Calculated properties

| compound | symmetry | system | functional | remark | result |
|---|---|---|---|---|---|
| MnCuZn6 | P4/mmm | - | DFT-r2SCAN | - | degree of elongation of the equilibrium particle shape 1; equilibrium morphology flatness 1.08; mean surface energy of the equilibrium morphology 0.98 J m⁻²; formation energy of a 5-nanometer particle 0.044 eV/atom; sphericity (Wulff construction) 0.89; A({001})/A$_{total}$ from the Wulff construction 0.1 % |
| orthorhombic BiInO$_2$ | No. 62 | - | r2SCAN+rVV10 | - | magnetic moment 0.00 μ_B/atom |
| orthorhombic CaIn$_2$Se$_4$ (211) surface | No. 70 | - | r2SCAN+rVV10 | - | γ$_{surf}$ 0.50 J m⁻² |
| tetragonal AgCuAl$_2$S$_4$ (103) surface | No. 121 | - | band alignment in G0W0 (on r2SCAN's bands) | - | G0W0 ionization potential 6.15 eV; depth of the G0W0 quasiparticle conduction band edge below the vacuum level 3.62 eV |
| orthorhombic Hf$_3$AlN (011) surface | No. 63 | - | DFT-r2SCAN | - | γ$_{surf}$ 2.14 J m⁻² |
| orthorhombic TlHgCl$_3$ (001) surface | No. 62 | - | r2SCAN+rVV10 | - | γ$_{surf}$ 0.21 J m⁻² |
| monoclinic Ta$_3$O$_6$N | No. 12 | - | DFT-HSE06 | - | calculated VBM–CBM gap 0.00 eV |
| Ta4BTe8 | Pbam | interstitial Ni | r2SCAN+rVV10 | - | binding energy of an extra nickel atom to the host lattice 0.15 eV; V(host + one Ni atom) − V(host) 4.1 Å^3; ΔM$_{tot}$ of the cell on adding one Ni atom 0.00 μB |
| BiCuS | Pnma | - | DFT-r2SCAN | - | mean atomic volume 23.9 Å³/atom |
| X1-La$_2$SiO$_5$ | - | - | DFT-HSE06 | without LO-TO splitting | maximum zone-center phonon frequency (no LO-TO splitting) 1010 cm-1 |
| hexagonal LaMn$_6$Sn$_6$ | No. 191 | - | DFT-r2SCAN | the magnetic order is undecided | site magnetic moment (max.) 3.85 μB; μ$_{0M}$ 0.94 T; magnitude of the spin polarization at the Fermi level 34 %; ferromagnetic stabilization energy relative to the lowest competing magnetic order 3 meV per magnetic atom |
| ZrVZn | I4/mmm | (001) surface | RPBE | - | ΔE_H (RPBE) -0.52 eV; adsorption energy of OH calculated with the RPBE functional -1.517 eV; ΔE(*H) − ΔE(*OH) (GGA-RPBE) 1.00 eV |